First-principles data

monoclinic Ge2Pt3Sn2 (C2/m, No. 12) | DFT-r2SCAN | L* value 83 | a* 2 | CIE 1976 b* coordinate 1 | chroma (C*ab) 2
Ti2TaCo3 (P4/mmm) | DFT-r2SCAN | L* value 75 | a* 1 | CIE 1976 b* coordinate -3 | chroma (C*ab) 3
hexagonal Ga2NiTa6 (P-62m, No. 189) | DFT-r2SCAN | L* value 78 | a* 0.00 | CIE 1976 b* coordinate 2 | chroma (C*ab) 2
tetragonal AgOSc2Y (P4/mmm, No. 123) | DFT-r2SCAN | L* value 76 | a* -4 | CIE 1976 b* coordinate 2 | chroma (C*ab) 5
Fr2CrBr4 (I4/mmm) | r2SCAN+U+rVV10 | L* value 32 | a* -2 | CIE 1976 b* coordinate -5 | chroma (C*ab) 5
Nb6Ni16Ge7 (Fm-3m) | DFT-r2SCAN | L* value 80 | a* 0.00 | CIE 1976 b* coordinate 3 | chroma (C*ab) 3
HfRhPtGa (I-4m2) | DFT-r2SCAN | L* value 79 | a* -3 | CIE 1976 b* coordinate 2 | chroma (C*ab) 3
orthorhombic Bi2In2La (Cmcm, No. 63) | r2SCAN+rVV10 | L* value 86 | a* 0.00 | CIE 1976 b* coordinate 2 | chroma (C*ab) 2